Calculated properties

We ran r²SCAN on TiAgInSn (space group Pmmm, orthorhombic) and found that its formation energy from the elements is -0.10 eV/atom. We ran MS-PBEl on NBrCl (space group P1̄, triclinic) (remark: doubtful: it includes the strain energy of another functional's geometry) and found that its formation energy from the elements is 0.00 eV/atom. When WMoC₂ (space group Amm2, orthorhombic) is calculated with PET-OMat-S (machine-learned potential), the formation energy from the elements is -0.20 eV/atom. When Ti5Nb (space group Cmmm) is calculated with PET-OMat-S (machine-learned potential), the formation energy from the elements is 0.07 eV/atom. We ran HSE06 on CdAlSbSe (space group R3m, rhombohedral) and found that its formation energy from the elements is -0.56 eV/atom. We ran PBEsol on Sr₂MgB₂S₆ (space group C2/m, monoclinic) and found that its formation energy from the elements is -1.24 eV/atom. When Cd₄SSe₃ (space group R3m, rhombohedral) is calculated with SCAN (remark: doubtful: it includes the strain energy of another functional's geometry), the formation energy from the elements is -0.71 eV/atom. We ran PBEsol on CsAg5Bi2 (space group P3m1) and found that its formation energy from the elements is 0.03 eV/atom. When BaZnGe₃ (space group I4mm, tetragonal) is calculated with r²SCAN, the formation energy from the elements is -0.34 eV/atom. We ran r²SCAN on Al5NPAs3 (space group Cm) and found that its formation energy from the elements is -0.69 eV/atom. We ran PBEsol on CdMnP (space group P4/nmm, tetragonal) and found that its formation energy from the elements is -0.23 eV/atom. When LaZnCu₄ (space group F4̄3m, cubic) is calculated with PET-OMat-S (machine-learned potential), the formation energy from the elements is -0.18 eV/atom.